## LiMg2 (P63/mmc, no. 194), under uniaxial strain of -2% in the [0001] direction
PBE results
strain energy per atom: 1.767 meV atom⁻¹
longitudinal stress in uniaxial tension (+) or compression (−): -1.202 GPa

## ordered Ga0.375Al0.625N (P3m1, no. 156), P3m1 ordering, 12% unlike pairs
PET-MAD-S 1.6 (machine-learned potential) results
enthalpy of formation: -1.3 eV/atom